The reaction WOCl4 → WOCl3* + Cl* at a full inhibitor layer of butanethiol (bound by BuSH → C4H9* + S* + ½ H2; 2.7 per nm²) on clean W(110) surface (slab cell with a surface area of 1.48 nm²) was studied in optB88-vdW//r²SCAN+rVV10 (remark: not checked against measurements; an unconfirmed saddle; the inhibitors move aside, over an unknown barrier; the top may be a constrained point on the way into the layer), where its transition-state energy (relative to the separated reactants) equals -1.01 eV.